Calculated properties

r2SCAN with HSE06 band edges predicts that Eu substituting for La (Eu_La) in scheelite lanthanum niobate (remark: further charges may be stable) has a zero-phonon line energy E_ZPL for capture of a hole by the defect with charge -1 of 3.56 eV, a Franck-Condon shift dFC for capture of a hole by a center of charge -1 of 0.54 eV, a ⟨ħω⟩ (h⁺ capture, initial q = -1) of 65 meV, a Huang–Rhys factor S (lower bound, hole capture, q = -1) of 8.4, a classical nonradiative hole-trapping barrier (defect charge -1 before capture) of 4.21 eV and a PL peak position for radiative hole capture by the -1 charge state of 3.02 eV.

HSE06 gives Si substituting for Al next to Si substituting for Al (Si_Al–Si_Al) in aluminum arsenide a binding energy (p-type limit, EF = Ev, energy released on pairing) of -0.35 eV, a binding energy (EF = Ev + Eg/2, energy released on pairing) of -0.35 eV, a binding energy (n-type limit, EF = Ec, energy released on pairing) of 0.44 eV and a binding energy (neutral pair from neutral constituents, energy released on pairing) of 0.44 eV.

r2SCAN gives an isolated Hf solute atom in L12 PtNi3 (Pm-3m) (remark: it replaces Ni; with a chemical potential of -0.05 eV for the replaced atom) a solution enthalpy referenced to the pure solute element of -1.82 eV.

r2SCAN with HSE06 band edges predicts that As on S's site in vysotskite (PdS) (P42/m) has a number of unpaired electrons (q = +1) of 0.00, a number of unpaired electrons (q = 0) of 1 and a number of unpaired electrons (q = -1) of 0.00.